formula  system  method  Cu 2p3/2 XPS peak position on a Fermi-referenced binding-energy scale calibrated with one measured line [eV]  XPS chemical shift of Cu 2p3/2 from the substrate component [eV]
bare Cu(100) surface  surface Cu atom (bonded to 8 Cu, and to O of the adsorbate; 0.1 Å above the adsorbate-free surface's top heavy atom) beside intact adsorbed EtOH, coverage = 0.99/nm2  PBEsol ΔSCF on r2SCAN+rVV10 geometries  932.33  -0.48